formula; space group; theory; remark; onset of direct absorption at 1 per μm [eV]; calculated onset above band gap [eV]; onset of direct absorption at 10 per μm [eV]; direct absorption at 589 nm [per μm]; efficiency of an ideal solar cell 0.5 μm thick by direct absorption [%]
Tl2ZrBr2Cl4; C2/m; r²SCAN+rVV10 shifted to the HSE06 gap; -; 4.14; 0.21; 4.40; 0.00; 0.0
MgVSiO5; P1; r²SCAN+U shifted to the HSE06 gap; -; 3.23; 0.29; 4.79; 0.00; 2.6
SrGaNpO6; P-31c; r²SCAN shifted to the HSE06 gap; -; 3.06; 0.09; 3.96; 0.00; 3.3
Zn2Te3O7(TeO3); Pnma; r²SCAN shifted to the HSE06 gap; -; 3.99; 0.03; 4.20; 0.00; 0.0
C30H22; P-1; r²SCAN+rVV10 shifted to the HSE06 gap; -; 4.07; 0.12; 4.07; 0.00; 0.0
zirconolite (CaZrTi2O7); C2/c; r²SCAN shifted to the HSE06 gap; -; 4.69; 0.09; 5.02; 0.00; 0.0
C13H15NO3; Cc; r²SCAN+rVV10 shifted to the HSE06 gap; -; 4.87; 0.03; 4.95; 0.00; 0.0
K3PuO4; Cmmm; r²SCAN shifted to the HSE06 gap; -; 3.46; 0.34; 4.75; 0.00; 0.4
GdO(OH); P21/m; r²SCAN shifted to the HSE06 gap; -; 5.98; 0.47; 6.20; 0.00; 0.0
RbLiPb2Cl6; R3; r²SCAN+rVV10 shifted to the HSE06 gap; -; 4.32; 0.14; 4.53; 0.00; 0.0
Li2AlF5; Cmcm; r²SCAN shifted to the HSE06 gap; -; 10.43; 0.39; 10.86; 0.00; 0.0
BaGa2Se2S2; Cccm; r²SCAN+rVV10 shifted to the HSE06 gap; -; 4.13; 0.97; 4.28; 0.00; 0.0
MgCo3(P2O7)2; P21/c; r²SCAN+U shifted to the HSE06 gap; -; 4.91; 0.55; 7.03; 0.00; 0.0
double perovskite Sr2CaWO6; P21/c; r²SCAN shifted to the HSE06 gap; -; 4.91; 0.26; 5.09; 0.00; 0.0
NaPbBrF2; P4mm; r²SCAN shifted to the HSE06 gap with spin–orbit coupling; -; 4.44; 0.47; 4.76; 0.00; 0.0
RbLaSiSe4; P21; r²SCAN+rVV10 shifted to the HSE06 gap; -; 3.37; 0.32; 3.62; 0.00; 1.9
Zr5Ti7O24; P2; r²SCAN shifted to the HSE06 gap; -; 4.71; 0.19; 4.93; 0.00; 0.0
CsAgMgBr4; P21/m; r²SCAN+rVV10 shifted to the HSE06 gap; -; 4.66; 0.69; 5.54; 0.00; 0.0
Na2InBS4; I-4; r²SCAN shifted to the HSE06 gap; -; 3.70; 0.10; 4.33; 0.00; 0.6
KScCl4; Pbcn; r²SCAN+rVV10 shifted to the HSE06 gap; -; 5.64; 0.10; 5.71; 0.00; 0.0
Mg2CrF6; P42/mnm; r²SCAN+U shifted to the HSE06 gap; -; 7.48; 3.76; 9.21; 0.00; 0.1
CuSH; P21; r²SCAN+rVV10 shifted to the HSE06 gap; -; 2.81; 0.05; 3.84; 0.00; 6.4
CaSbF5; Cc; r²SCAN shifted to the HSE06 gap; -; 6.34; 0.29; 6.51; 0.00; 0.0
C2H10N2Nd2O16S4; P-1; r²SCAN+rVV10 shifted to the HSE06 gap; 4f levels left out; 7.81; 0.15; 7.94; 0.00; 0.0